Computed values

At the r2SCAN level, Hf₃NiO (Cmcm, No. 63) shows a bulk modulus B_0 of 178 GPa.